Calculations on ScAgNiGa (P-6m2) with r²SCAN yield a formation enthalpy of -0.4 eV atom⁻¹.
Calculations on ZrCoNiZn (F222) with r²SCAN yield a formation enthalpy of -0.3 eV atom⁻¹.
With PBEsol, we obtain for Sc2InAlN4 (Cm) a formation enthalpy of -1.3 eV atom⁻¹.
With SevenNet-0 (machine-learned potential), we obtain for CuMn2InTe4 (I-42m) a formation enthalpy of -0.2 eV atom⁻¹.
With optB88-vdW, we obtain for Al4BP5 (R3m) (remark: doubtful: it includes the strain energy of another functional's geometry) a formation enthalpy of -0.5 eV atom⁻¹.
Calculations on CsHgAlP2 (C2/m) with r²SCAN yield a formation enthalpy of -0.4 eV atom⁻¹.
Calculations on HfTa3C4 (C2/m) with MACE-MPA-0 (machine-learned potential) yield a formation enthalpy of -0.8 eV atom⁻¹.
Calculations on SrZnTi2N4 (P4mm) with RPA@r²SCAN yield a formation enthalpy of -1.0 eV atom⁻¹.
Calculations on PdAu2CuIn2 (P3m1) with RPA@r²SCAN (remark: doubtful: it includes the strain energy of another functional's geometry) yield a formation enthalpy of -0.2 eV atom⁻¹.
Calculations on Nb4FeIr3 (I4/mmm) with SevenNet-0 (machine-learned potential) yield a formation enthalpy of -0.3 eV atom⁻¹.
Calculations on Ge4SSeTe2 (C2/m) with PBEsol yield a formation enthalpy of -0.2 eV atom⁻¹.
Calculations on PbHg4S3Te2 (I4/mmm) with r²SCAN yield a formation enthalpy of -0.1 eV atom⁻¹.
Calculations on Fe4CoNi2 (Fmm2) with r²SCAN yield a formation enthalpy of 0.0 eV atom⁻¹.
With PBEsol, we obtain for CuZnS2 (P3m1) a formation enthalpy of -0.5 eV atom⁻¹.
With r²SCAN, we obtain for Cu2HgSnSeTe3 (Cm) a formation enthalpy of -0.2 eV atom⁻¹.
With LDA, we obtain for Sr2Ti2P2OF2 (I4/mmm) (remark: doubtful: it includes the strain energy of another functional's geometry) a formation enthalpy of -2.6 eV atom⁻¹.
Calculations on Ag2HgGeSe2Te2 (Ama2) with HSE06 (remark: doubtful: it includes the strain energy of another functional's geometry) yield a formation enthalpy of -0.1 eV atom⁻¹.
With r²SCAN, we obtain for AgSn2Sb (Imma) a formation enthalpy of 0.2 eV atom⁻¹.
Calculations on Ni2MoGe2Si4 (C222) with r²SCAN yield a formation enthalpy of 0.1 eV atom⁻¹.
Calculations on LiLa2AgO2S2 (P-4m2) with r²SCAN+D4 (remark: doubtful: it includes the strain energy of another functional's geometry) yield a formation enthalpy of -2.6 eV atom⁻¹.
With MACE-MPA-0+D3(BJ) (machine-learned potential), we obtain for Rb4SnPb3Br12 (I4/m) a formation enthalpy of -1.5 eV atom⁻¹.
Calculations on Nb2Cu5Al (Pmmm) with PET-OMat-S (machine-learned potential) yield a formation enthalpy of 0.1 eV atom⁻¹.
Calculations on Zr3Hf2S7Se3 (P3m1) with PET-OMAD-S+D3(BJ) (machine-learned potential) yield a formation enthalpy of -1.6 eV atom⁻¹.
Calculations on Sr2YRuO6 (P4/mmm) with r²SCAN yield a formation enthalpy of -2.5 eV atom⁻¹.
With SCAN, we obtain for AlSbSSe3 (P1) (remark: doubtful: it includes the strain energy of another functional's geometry) a formation enthalpy of -0.5 eV atom⁻¹.
With r²SCAN, we obtain for Co2AgAl (P4/mmm) (remark: doubtful: it includes the strain energy of another functional's geometry) a formation enthalpy of 0.1 eV atom⁻¹.
Calculations on Ti3Ni (I4/mmm) with PBEsol yield a formation enthalpy of -0.1 eV atom⁻¹.
Calculations on In3As2Sb (Immm) with LDA yield a formation enthalpy of 0.0 eV atom⁻¹.
With r²SCAN, we obtain for FrKNaP (P-3m1) a formation enthalpy of -0.4 eV atom⁻¹.
Calculations on ScBi2FeO6 (R-3) with PBEsol yield a formation enthalpy of -1.8 eV atom⁻¹.
With r²SCAN+rVV10, we obtain for Sr3Pt (P6322) a formation enthalpy of -0.5 eV atom⁻¹.
With optB88-vdW, we obtain for Zr4CN (Cmmm) (remark: doubtful: it includes the strain energy of another functional's geometry) a formation enthalpy of -1.1 eV atom⁻¹.